L12 Pd3Sc
functional: r2SCAN with the RPA's correction
RPA-corrected average energy of a set of vacancies: 1.97 eV

ReSi in P213
functional: r2SCAN with the RPA's correction
RPA-corrected average energy of a set of vacancies: 1.67 eV

CsCl-type MgPd
functional: r2SCAN with the RPA's correction
RPA-corrected average energy of a set of vacancies: 1.27 eV

CsCl-type AuMg
functional: r2SCAN with the RPA's correction
RPA-corrected average energy of a set of vacancies: 0.91 eV

L12 Ir3V
functional: r2SCAN with the RPA's correction
RPA-corrected average energy of a set of vacancies: 2.78 eV